formula & system & functional & remark & result \\
\hline
SiCl2N(C(CH3)(NCH(CH3)2))(CH(CH3)2) adsorbed on Ni/Si-terminated NiSi(010) (axes b < a < c) & - & optB88-vdW//rev-vdW-DF2 & the same calculation in rev-vdW-DF2 missed its lab check & formation energy with respect to gaseous CH$_{4}$, NH$_{3}$, SiH$_{4}$, HCl and H$_{2}$ 2.16 eV \\
Ti(CH$_{3}$)Cl adsorbed on the (131) surface of C54-phase TiSi$_{2}$ with mixed Si/Ti termination (lattice parameters a < b < c) & - & optB88-vdW//rev-vdW-DF2 & the same calculation in rev-vdW-DF2 missed its lab check & formation energy taking Ti(s), CH$_{4}$(g), HCl(g) and H$_{2}$(g) as the reference states -3.17 eV \\
adsorbed CH$_{3}$O on Ru(0001) (cyclopentadienyl precoverage 1.9 nm⁻²) & 1.59 nm² of surface per periodic cell & optB88-vdW//rev-vdW-DF2 & the same calculation in rev-vdW-DF2 missed its lab check on clean surfaces & energy of formation from CH$_{4}$(g), H$_{2}$O(g) and H$_{2}$(g) 0.38 eV \\
Rh(C$_{2}$H$_{4}$)$_{2}$ adsorbed on (110)-oriented, Al/Rh-terminated RhAl after predeposition of 11.9 Al atoms per nm² & 1.01 nm² of surface per periodic cell & r2SCAN+rVV10//rev-vdW-DF2 & the same calculation in rev-vdW-DF2 missed its lab check on clean surfaces & formation energy referenced to solid Rh and gas-phase CH$_{4}$ and H$_{2}$ 2.66 eV; E$_{ads}$ − E$_{ads}$(clean surface), positive if weaker -0.78 eV \\